formula & system & theory & remark & result \\
\hline
N_Si–H complex near the Si(001)/HfO₂ interface & d = 1.8 Å into Si, interface 1: upper Si(001)/HfO₂ & r2SCAN & one site in one model; its depth differs with its charge; this method missed its lab check & N-H bond length, charge state 0 1.035 Å; harmonic N–H stretching wavenumber in charge state 0 3162 cm⁻¹; anharmonic N–H stretch-mode frequency at charge state 0 2913 cm⁻¹; harmonic N-D bond-stretching wavenumber, charge state q = 0 2310 cm⁻¹; anharmonic N-D stretch wavenumber at charge state 0 2179 cm⁻¹ \\
O vacancy with added NH near the interface of SiO2 on the polar faces of 4H-SiC (model 3) & d = 0.8 Å into a-SiO₂ from interface 1, 4H-SiC(0001) Si face / a-SiO₂ & r2SCAN & one site in one model; this method missed its lab check & N-H bond length, charge state 0 1.013 Å; harmonic N–H stretching wavenumber in charge state 0 3521 cm⁻¹; anharmonic N–H stretch-mode frequency at charge state 0 3370 cm⁻¹; harmonic N-D bond-stretching wavenumber, charge state q = 0 2573 cm⁻¹; anharmonic N-D stretch wavenumber at charge state 0 2492 cm⁻¹ \\
C on Ga's site with added H near the interface of Al2O3 on GaN(0001) & Ga-face GaN(0001)/Al₂O₃, interface no. 1, 3.3 Å on the GaN side & r2SCAN & one site in one model; the passivant doesn't stay bonded at the defect; this method missed its lab check & N-H bond length, charge state +2 1.009 Å; harmonic N–H stretching wavenumber in charge state +2 3567 cm⁻¹; anharmonic N–H stretch-mode frequency at charge state +2 3408 cm⁻¹; harmonic N-D bond-stretching wavenumber, charge state q = +2 2606 cm⁻¹; anharmonic N-D stretch wavenumber at charge state +2 2521 cm⁻¹ \\